First-principles data

## ReRu2Si [Fm-3m]
GGA-PBE results
mean atomic volume: 13.9 Å^3/atom

## Pb3HfTi2O9 [P4mm]
LDA+U results
mean atomic volume: 12.6 Å^3/atom